Simulation summary

Mo3Nb5 (P4/mmm, No. 123), -2.4% uniaxial strain parallel to [001]; r²SCAN; cell length a: 3.252 Å; unit-cell parameter c: 12.70 Å; mass density: 9.297 g/cm^3; avg. NN distance r_NN: 2.769 Å; shortest Nb–neighbor distance in the first coordination shell: 2.761 Å; distance from Nb to its farthest first-shell neighbor: 3.252 Å
Ta2ZrC (Cmmm, No. 65); r²SCAN; cell length a: 4.838 Å; unit cell dimension b: 8.733 Å; unit-cell parameter c: 3.089 Å; mass density: 11.84 g/cm^3; avg. NN distance r_NN: 2.213 Å